First-principles data

Task: estimate the rev-vdW-DF2 result for aniline adsorbed on Pt(111), with a quarter layer of O in fcc hollows (2×2) (coverage 0.94 per nm², intact) (remark: a bond of the surface opens).
Answer: shortest C-Pt bond length between adsorbate and surface 2.07 Å